First-principles data

Within PET-OMat-S (machine-learned potential), In4SbBi3 (Pmma) (+2.25% [100]/[001] shear strain) is found to have an energy relative to the unstrained cell of 0.942 meV/atom and a shear stress of 0.419 GPa. RuCuAl (F-43m) ((111) plane strained biaxially by +1.5%) was studied in vdW-DF2, where its energy relative to the unstrained cell equals 1.108 meV/atom and its mean in-plane stress, positive in tension equals 1.101 GPa. PtCu3Al8 (C222) (-3% biaxial strain in the (100) plane) was studied in EAM (force field), where its energy relative to the unstrained cell equals 8.582 meV/atom and its mean in-plane stress, positive in tension equals -2.769 GPa. WMoN2 (P3m1) ((10-10) plane strained biaxially by -1.5%) was studied in PET-OMAD-S (machine-learned potential), where its energy relative to the unstrained cell equals 5.747 meV/atom and its mean in-plane stress, positive in tension equals -5.088 GPa.